Calculated properties

We ran DFT-r2SCAN on rhombohedral Y3SbO6 (R-3, rhombohedral) and found that its G is 55 GPa and its modulus of elasticity in tension is 147 GPa.
When orthorhombic Y2Co3Ge5 (Ibam, orthorhombic) is calculated with DFT-r2SCAN, the G is 34 GPa and the modulus of elasticity in tension is 93 GPa.
When triclinic Ba2V2O7 (P-1, triclinic) is calculated with DFT-r2SCAN, the G is 21 GPa and the modulus of elasticity in tension is 56 GPa.
When monoclinic Rh4GeSb3 (Pm, monoclinic) is calculated with DFT-r2SCAN, the G is 66 GPa and the modulus of elasticity in tension is 173 GPa.
We ran r2SCAN+rVV10 on monoclinic YZr4N4 (C2/m, monoclinic) and found that its G is 121 GPa and its modulus of elasticity in tension is 303 GPa.
When tetragonal Mn3Ga2Al2 (P4/mmm, tetragonal) is calculated with DFT-r2SCAN, the G is 65 GPa and the modulus of elasticity in tension is 153 GPa.
We ran DFT-r2SCAN on monoclinic BaIn2P2 (P2_1/m, monoclinic) and found that its G is 29 GPa and its modulus of elasticity in tension is 71 GPa.
We ran r2SCAN+U on triclinic Na3Mn5Ge6O20 (P-1, triclinic) and found that its G is 46 GPa and its modulus of elasticity in tension is 120 GPa.